Simulation summary

[DFT (r2SCAN)] Sc2Ti2BiSb (I4mm), neutral Sb monovacancy, 30-atom simulation cell, with respect to the elemental phases: formation energy = 4.54 eV
[DFT-LDA] Y3Ir2Pd (Cmmm), neutral Pd-on-Y antisite (8-fold site), 24-atom simulation cell, with respect to the elemental phases (remark: doubtful: it includes the strain energy of another functional's geometry): formation energy = 2.14 eV
[PET-MAD-S 1.6 (machine-learned potential)] In3Ga4AsSb6 (P1), neutral In monovacancy (site 3 of 3), 28-atom simulation cell, with respect to the elemental phases: formation energy = 2.39 eV
[hybrid DFT (HSE06)] Ca2MnPt4Ga3 (P-4m2), neutral Ga-on-Pt antisite (site 1 of 3), 30-atom simulation cell, with respect to the elemental phases (remark: doubtful: it includes the strain energy of another functional's geometry): formation energy = 1.85 eV
[DFT-LDA] ScCo2 (Fd-3m), neutral Sc vacancy, 24-atom cell, Sc-rich (remark: doubtful: it includes the strain energy of another functional's geometry): formation energy = 3.82 eV
[hybrid DFT (HSE06)] YTi2Rh2 (I4/mmm), neutral Ti monovacancy, 25-atom simulation cell, with respect to the elemental phases (remark: doubtful: it includes the strain energy of another functional's geometry): formation energy = 2.69 eV
[DFT (PBEsol)] Pd3Sn2S2 (I213), neutral Sn vacancy, 28-atom cell, from the pure elements (remark: doubtful: this method may have relaxed the cell to another structure than the given one): formation energy = 1.57 eV
[optB88-vdW] GaGe2Sb (I-42d), neutral Ga-on-Sb antisite, 32-atom cell, from the pure elements (remark: doubtful: it includes the strain energy of another functional's geometry): formation energy = -0.15 eV
[r2SCAN+D3(BJ)-ATM] Mg3CdZn2O6 (C222), neutral Zn monovacancy, 48-atom simulation cell, with respect to the elemental phases (remark: doubtful: it includes the strain energy of another functional's geometry): formation energy = 6.68 eV
[r2SCAN+D3(BJ)] ordered GaTe0.125Se0.375S0.5 (Pm), neutral Ga-on-Se antisite (site 2 of 3), 32-atom simulation cell, with respect to the elemental phases: formation energy = 3.29 eV
[DFT-LDA] Ca2Cu2AsSb (P-6m2), neutral As interstitial, 24-atom cell, from the pure elements (remark: doubtful: it includes the strain energy of another functional's geometry): formation energy = 1.00 eV
[DFT (PBEsol)] B2 CoFe (Pm-3m), neutral Fe-on-Co antisite, 32-atom cell, Fe-rich: formation energy = -0.10 eV
[DFT (r2SCAN)] Ta4Cr2C3 (P3m1), neutral Cr self-interstitial, 36-atom simulation cell, with respect to the elemental phases: formation energy = 4.13 eV
[r2SCAN+D3(BJ)-ATM] BaInVF6 (P3m1), neutral interstitial Cu atom, 27-atom simulation cell, with respect to the elemental phases: formation energy = 2.24 eV
[TM] ScPdNi4 (F-43m), neutral Ni-on-Pd antisite, 24-atom simulation cell, with respect to the elemental phases (remark: doubtful: it includes the strain energy of another functional's geometry): formation energy = 0.89 eV
[DFT (r2SCAN)] Cs4O5At (I4), neutral O monovacancy (site 2 of 2), 30-atom simulation cell, with respect to the elemental phases: formation energy = 0.51 eV
[GAM] MgSc2Pd4Sn (R-3m), neutral Sc-on-Pd antisite (next to 3 Mg, 6 Pd, 4 Sc and 1 Sn), 32-atom cell, from the pure elements (remark: doubtful: it includes the strain energy of another functional's geometry): formation energy = 2.45 eV
[PET-MAD-S 1.6 (machine-learned potential)] CsAgAu2Se2 (C2/m), neutral Cs monovacancy, 36-atom simulation cell, with respect to the elemental phases: formation energy = 3.15 eV
[PET-MAD-S 1.6 (machine-learned potential)] In5GaSb6 (P2), neutral Ga-on-In antisite (site 3 of 3), 24-atom simulation cell, with respect to the elemental phases: formation energy = 0.14 eV
[r2SCAN+D4] ordered Cd0.375Hg0.5Zn0.125Te (Pm), neutral Te monovacancy (site 6 of 8), 32-atom simulation cell, with respect to the elemental phases: formation energy = 1.91 eV
[hybrid DFT (HSE06)] HfCoNi4 (F-43m), neutral Hf vacancy, 24-atom cell, from the pure elements (remark: doubtful: it includes the strain energy of another functional's geometry): formation energy = 4.61 eV
[rMS-RPBEl] ordered In0.25Al0.75P0.25As0.75 (Pm), neutral P self-interstitial, 32-atom simulation cell, with respect to the elemental phases (remark: doubtful: it includes the strain energy of another functional's geometry): formation energy = 3.14 eV
[DFT (r2SCAN)] Ti5Pt4NiGe5 (Cm), neutral Ti monovacancy (site 3 of 5), 45-atom simulation cell, with respect to the elemental phases: formation energy = 4.46 eV
[PBEsol+D3] TeSe2, neutral Te monovacancy in a sheet, supercell size: 36 atoms, chemical potential limit: Se-rich (remark: doubtful: it includes the strain energy of another functional's geometry): formation energy = 3.96 eV
[MS0] LaAgOSe (P4/nmm), neutral interstitial H atom, 32-atom simulation cell, with respect to the elemental phases (remark: doubtful: it includes the strain energy of another functional's geometry): formation energy = 2.48 eV
[DFT (r2SCAN)] Ag3SiTe4 (Pmn21), neutral Ag vacancy (site 1 of 2), 32-atom cell, from the pure elements (remark: doubtful: it includes the strain energy of another functional's geometry): formation energy = 0.61 eV
[hybrid DFT (HSE06)] Mg9LaRh3 (P-1), neutral Mg monovacancy (next to 1 La, 6 Mg and 3 Rh), 26-atom simulation cell, with respect to the elemental phases (remark: doubtful: it includes the strain energy of another functional's geometry): formation energy = 0.69 eV
[hybrid DFT (HSE06)] Mo6PtGa (Pm-3), neutral Pt vacancy, 32-atom cell, from the pure elements (remark: doubtful: it includes the strain energy of another functional's geometry): formation energy = 4.73 eV
[DFT-LDA] Mg3CdZn3O7 (Cm), neutral Cd-on-Mg antisite (site 1 of 3), 28-atom simulation cell, with respect to the elemental phases (remark: doubtful: it includes the strain energy of another functional's geometry): formation energy = 3.37 eV
[DFT (PBEsol)] Sr3La3ScSe8 (R-3m), neutral Se monovacancy (6-fold site), 30-atom simulation cell, with respect to the elemental phases: formation energy = 4.71 eV
[DFT (r2SCAN)] epsilon-dititanium nitride, neutral interstitial H atom, supercell size: 24 atoms, chemical potential limit: Ti-rich: formation energy = -0.48 eV
[optPBE-vdW] Rh2InP (Pmmn), neutral Rh-on-In antisite, 32-atom simulation cell, with respect to the elemental phases (remark: doubtful: it includes the strain energy of another functional's geometry): formation energy = 1.86 eV